formula  symmetry  theory  result
HfRh6Zn5  Cmmm, No. 65  DFT (r2SCAN)  Hf 5d electron count per atom (filled states) 3.0; centroid of the occupied Hf 5d PDOS (EF = 0) -3.17 eV; Rh 4d electron count per atom (filled states) 8.6; centroid of the occupied Rh 4d PDOS (EF = 0) -2.21 eV; Zn 3d electron count per atom (filled states) 10; centroid of the occupied Zn 3d PDOS (EF = 0) -6.85 eV
Ti2AsTe2  R-3m  r2SCAN+rVV10  Ti 3d electron count per atom (filled states) 2.9; centroid of the occupied Ti 3d PDOS (EF = 0) -2.43 eV; As 4s electron count per atom (filled states) 1.6; centroid of the occupied As 4s PDOS (EF = 0) -11.83 eV; As 4p electron count per atom (filled states) 3.9; centroid of the occupied As 4p PDOS (EF = 0) -3.94 eV
ordered K0.5Na0.5MgSb  P4mm, No. 99  r2SCAN+rVV10  K 3p electron count per atom (filled states) 6.0; normalized first moment of the occupied K 3p projected density of states about the VBM -14.27 eV; Sb 5s electron count per atom (filled states) 1.8; normalized first moment of the occupied Sb 5s projected density of states about the VBM -8.50 eV; Sb 5p electron count per atom (filled states) 4.9; normalized first moment of the occupied Sb 5p projected density of states about the VBM -1.53 eV
Y3AgCd3Ga2  P-62m, No. 189  DFT (r2SCAN)  Ga 4s electron count per atom (filled states) 1.3; centroid of the occupied Ga 4s PDOS (EF = 0) -6.19 eV; Ga 4p electron count per atom (filled states) 2.9; centroid of the occupied Ga 4p PDOS (EF = 0) -1.76 eV
La3Ag3In  C2/m, No. 12  DFT (r2SCAN)  La 5d electron count per atom (filled states) 2.2; centroid of the occupied La 5d PDOS (EF = 0) -1.56 eV; La 4f electron count per atom (filled states) 0.1; centroid of the occupied La 4f PDOS (EF = 0) -1.33 eV; Ag 4d electron count per atom (filled states) 9.7; centroid of the occupied Ag 4d PDOS (EF = 0) -5.13 eV
La6Rh3Cu  P21/m, No. 11  DFT (r2SCAN)  Cu 3d electron count per atom (filled states) 9.7; centroid of the occupied Cu 3d PDOS (EF = 0) -3.09 eV
MgBeTe2  Pmn21  r2SCAN+rVV10  Te 5s electron count per atom (filled states) 1.6; normalized first moment of the occupied Te 5s projected density of states about the VBM -10.66 eV; Te 5p electron count per atom (filled states) 4.7; normalized first moment of the occupied Te 5p projected density of states about the VBM -2.17 eV
Y3CTe2  Immm, No. 71  r2SCAN+rVV10  Y 4d electron count per atom (filled states) 2.0; C 2p electron count per atom (filled states) 3.4; centroid of the occupied C 2p PDOS (EF = 0) -2.07 eV; Te 5s electron count per atom (filled states) 1.6; centroid of the occupied Te 5s PDOS (EF = 0) -12.33 eV; Te 5p electron count per atom (filled states) 4.5
YFe6Zn6  Immm  DFT (r2SCAN)  Y 4d electron count per atom (filled states) 2.6; centroid of the occupied Y 4d PDOS (EF = 0) -2.32 eV; Fe 3d electron count per atom (filled states) 6.8; centroid of the occupied Fe 3d PDOS (EF = 0) -2.49 eV; Zn 3d electron count per atom (filled states) 10; centroid of the occupied Zn 3d PDOS (EF = 0) -7.34 eV
Ca2Rh5Ga4  Fmmm, No. 69  DFT (r2SCAN)  Rh 4d electron count per atom (filled states) 8.5; centroid of the occupied Rh 4d PDOS (EF = 0) -2.11 eV; Ga 4s electron count per atom (filled states) 1.2; centroid of the occupied Ga 4s PDOS (EF = 0) -6.64 eV; Ga 4p electron count per atom (filled states) 2.1; centroid of the occupied Ga 4p PDOS (EF = 0) -2.90 eV
Cs4MnSbCl12  P4/mmm, No. 123  r2SCAN+U+rVV10  Cs 5p electron count per atom (filled states) 6.0; normalized first moment of the occupied Cs 5p projected density of states about the VBM -7.08 eV; Mn 3d electron count per atom (filled states) 5.0; normalized first moment of the occupied Mn 3d projected density of states about the VBM -3.92 eV; Sb 5s electron count per atom (filled states) 0.9; normalized first moment of the occupied Sb 5s projected density of states about the VBM -10.09 eV
Nb2Ru3Zn  Cmmm  DFT (r2SCAN)  Nb 4d electron count per atom (filled states) 4.0; centroid of the occupied Nb 4d PDOS (EF = 0) -3.58 eV; Ru 4d electron count per atom (filled states) 7.4; centroid of the occupied Ru 4d PDOS (EF = 0) -3.06 eV; Zn 3d electron count per atom (filled states) 10; centroid of the occupied Zn 3d PDOS (EF = 0) -7.27 eV
MgCuIn3  P21/c, No. 14  DFT (r2SCAN)  Cu 3d electron count per atom (filled states) 9.8; centroid of the occupied Cu 3d PDOS (EF = 0) -3.42 eV; In 5s electron count per atom (filled states) 1.3; centroid of the occupied In 5s PDOS (EF = 0) -5.16 eV; In 5p electron count per atom (filled states) 2.2; centroid of the occupied In 5p PDOS (EF = 0) -3.43 eV
Cr3Mn3P2  C2  DFT (r2SCAN)  Cr 3d electron count per atom (filled states) 5.1; centroid of the occupied Cr 3d PDOS (EF = 0) -2.25 eV; Mn 3d electron count per atom (filled states) 5.7; centroid of the occupied Mn 3d PDOS (EF = 0) -2.79 eV; P 3p electron count per atom (filled states) 4.0; centroid of the occupied P 3p PDOS (EF = 0) -5.11 eV
GdY2Cu3In3  Amm2, No. 38  DFT (r2SCAN)  Gd 5d electron count per atom (filled states) 2.3; centroid of the occupied Gd 5d PDOS (EF = 0) -2.10 eV; Gd 4f electron count per atom (filled states) 7.0; centroid of the occupied Gd 4f PDOS (EF = 0) -5.41 eV; Y 4d electron count per atom (filled states) 2.1; centroid of the occupied Y 4d PDOS (EF = 0) -2.07 eV
V5MoGe2  P-4m2, No. 115  DFT (r2SCAN)  Ge 4p electron count per atom (filled states) 3.2; centroid of the occupied Ge 4p PDOS (EF = 0) -3.61 eV
Mn2Pd6Sb  C2/m  DFT (r2SCAN)  Sb 5p electron count per atom (filled states) 3.5; centroid of the occupied Sb 5p PDOS (EF = 0) -4.61 eV
La3Mg7Ag4  C2/m, No. 12  DFT (r2SCAN)  La 5d electron count per atom (filled states) 2.7; centroid of the occupied La 5d PDOS (EF = 0) -1.53 eV; La 4f electron count per atom (filled states) 0.1; centroid of the occupied La 4f PDOS (EF = 0) -1.13 eV; Ag 4d electron count per atom (filled states) 9.8; centroid of the occupied Ag 4d PDOS (EF = 0) -5.24 eV
Ce2O(CN2)2  C2/c, No. 15  DFT (r2SCAN)  Ce 5d electron count per atom (filled states) 1.2; normalized first moment of the occupied Ce 5d projected density of states about the VBM -5.36 eV; Ce 4f electron count per atom (filled states) 1.2; normalized first moment of the occupied Ce 4f projected density of states about the VBM -0.37 eV; C 2p electron count per atom (filled states) 1.9; normalized first moment of the occupied C 2p projected density of states about the VBM -7.08 eV
YbOs2Al10  Cmcm  DFT (r2SCAN)  Yb 5d electron count per atom (filled states) 2.2; centroid of the occupied Yb 5d PDOS (EF = 0) -3.34 eV; Yb 4f electron count per atom (filled states) 13.7; centroid of the occupied Yb 4f PDOS (EF = 0) -0.37 eV; Os 5d electron count per atom (filled states) 7.4; centroid of the occupied Os 5d PDOS (EF = 0) -2.91 eV
TiIr  Amm2  DFT (r2SCAN)  Ti 3d electron count per atom (filled states) 2.8; centroid of the occupied Ti 3d PDOS (EF = 0) -2.78 eV; Ir 5d electron count per atom (filled states) 8.0; centroid of the occupied Ir 5d PDOS (EF = 0) -3.57 eV
Ti4AuGeC2  P-6m2, No. 187  DFT (r2SCAN)  Ti 3d electron count per atom (filled states) 2.8; centroid of the occupied Ti 3d PDOS (EF = 0) -2.47 eV; Au 5d electron count per atom (filled states) 9.6; centroid of the occupied Au 5d PDOS (EF = 0) -4.73 eV; Ge 4s electron count per atom (filled states) 1.5; centroid of the occupied Ge 4s PDOS (EF = 0) -8.68 eV
C2HN3  Cmc21, No. 36  DFT (r2SCAN)  C 2p electron count per atom (filled states) 1.8; normalized first moment of the occupied C 2p projected density of states about the VBM -8.08 eV; H 1s electron count per atom (filled states) 0.5; normalized first moment of the occupied H 1s projected density of states about the VBM -7.24 eV; N 2p electron count per atom (filled states) 3.6; normalized first moment of the occupied N 2p projected density of states about the VBM -4.68 eV
Ca3MgZn3  C2/m  DFT (r2SCAN)  Zn 3d electron count per atom (filled states) 10; centroid of the occupied Zn 3d PDOS (EF = 0) -7.34 eV
Rb2AuSb  Cmcm, No. 63  r2SCAN+rVV10  Sb 5p electron count per atom (filled states) 4.4; normalized first moment of the occupied Sb 5p projected density of states about the VBM -1.37 eV
Sc2PtCu2AuAl2  P-4m2  DFT (r2SCAN)  Sc 3d electron count per atom (filled states) 2.0; centroid of the occupied Sc 3d PDOS (EF = 0) -2.62 eV; Pt 5d electron count per atom (filled states) 9.0; centroid of the occupied Pt 5d PDOS (EF = 0) -4.01 eV; Cu 3d electron count per atom (filled states) 9.7; centroid of the occupied Cu 3d PDOS (EF = 0) -3.26 eV
Nb2Te3  P21/m, No. 11  DFT (r2SCAN)  Nb 4d electron count per atom (filled states) 4.4; centroid of the occupied Nb 4d PDOS (EF = 0) -2.32 eV; Te 5s electron count per atom (filled states) 1.7; centroid of the occupied Te 5s PDOS (EF = 0) -11.69 eV; Te 5p electron count per atom (filled states) 4.2; centroid of the occupied Te 5p PDOS (EF = 0) -3.42 eV
VNiSb  P4/nmm  DFT (r2SCAN)  Sb 5p electron count per atom (filled states) 3.6; centroid of the occupied Sb 5p PDOS (EF = 0) -3.98 eV
mozartite CaMnSiO4(OH)  -  r2SCAN+U  O 2p electron count per atom (filled states) 5.2; normalized first moment of the occupied O 2p projected density of states about the VBM -3.98 eV
Pd9PtBi2  P4/mmm, No. 123  DFT (r2SCAN)  Bi 6p electron count per atom (filled states) 2.9; centroid of the occupied Bi 6p PDOS (EF = 0) -4.49 eV
Pd2HfIn  P4/mmm  DFT (r2SCAN)  Pd 4d electron count per atom (filled states) 9.2; centroid of the occupied Pd 4d PDOS (EF = 0) -3.66 eV; Hf 5d electron count per atom (filled states) 2.8; centroid of the occupied Hf 5d PDOS (EF = 0) -3.02 eV; In 5s electron count per atom (filled states) 1.1; centroid of the occupied In 5s PDOS (EF = 0) -6.02 eV
IrBiSb  P21/c  DFT (r2SCAN)  Ir 5d electron count per atom (filled states) 8.1; normalized first moment of the occupied Ir 5d projected density of states about the VBM -3.03 eV; Bi 6s electron count per atom (filled states) 1.8; normalized first moment of the occupied Bi 6s projected density of states about the VBM -11.19 eV; Bi 6p electron count per atom (filled states) 3.2; normalized first moment of the occupied Bi 6p projected density of states about the VBM -3.22 eV